DFT results

According to hybrid DFT (HSE06), a vacant O site with 2 N occupying 2 adjacent O sites, near the amorphous Al<sub>2</sub>O<sub>3</sub>/amorphous InGaZn<sub>4</sub>O<sub>7</sub> interface (in the amorphous Al<sub>2</sub>O<sub>3</sub>, 0.2 Å away from interface 1) (remark: one site in one model; one charge is only metastable; the glass itself may hold the carrier; includes a wider rearrangement of the stack; this method missed its lab check) has an ε(0/-2) − E<sub>VBM</sub>, a-InGaZn<sub>4</sub>O<sub>7</sub> of 3.39 eV and an ε(-1/-2) − E<sub>VBM</sub>, a-InGaZn<sub>4</sub>O<sub>7</sub> of 3.29 eV.
At the HISS level, near-interfacial V_O in an amorphous HfO<sub>2</sub>/InGaZn<sub>4</sub>O<sub>7</sub> bilayer, both layers amorphous (5.4 Å from interface 1 in a-HfO<sub>2</sub>, coordinated by 3 Hf) (remark: one site in one model; one charge is only metastable; the defect moves or rebonds away from this site; not converged with the cell's size; a lower structure may be missing; the same calculation in HSE06 missed its lab check) shows an ε(+2/+1) − E<sub>VBM</sub>, a-InGaZn<sub>4</sub>O<sub>7</sub> of 6.32 eV and an ε(+2/0) − E<sub>VBM</sub>, a-InGaZn<sub>4</sub>O<sub>7</sub> of 5.20 eV.